Simulation summary

We ran r2SCAN shifted to the HSE06 gap on RbRa2IO6 (space group R-3, rhombohedral) and found that its direct optical absorption onset E_onset at 1 μm⁻¹ is 5.24 eV, its theoretical energy difference ΔE (absorption onset minus band gap) is 0.77 eV, its direct optical absorption onset E_onset at 10 μm⁻¹ is 6.06 eV, its linear absorption coefficient (direct transitions, 589 nm) is 0.00 per μm and its theoretical maximum power conversion efficiency of a 0.5 μm thick solar cell from direct absorption is 0.0 %.
We ran r2SCAN shifted to the HSE06 gap on Sr2RhTaO6 (space group I4/m, tetragonal) and found that its direct optical absorption onset E_onset at 1 μm⁻¹ is 3.49 eV, its theoretical energy difference ΔE (absorption onset minus band gap) is 0.46 eV, its direct optical absorption onset E_onset at 10 μm⁻¹ is 4.35 eV, its linear absorption coefficient (direct transitions, 589 nm) is 0.00 per μm and its theoretical maximum power conversion efficiency of a 0.5 μm thick solar cell from direct absorption is 1.4 %.